Crystal  Symmetry  Method  Density [g/cm³]  Energy above competing phases [meV/atom]  Cohesive energy [eV/atom]  States at Fermi level [per eV per atom]
Pb4OSe3  No. 221  r2SCAN+rVV10  8.42  270  3.47  0.05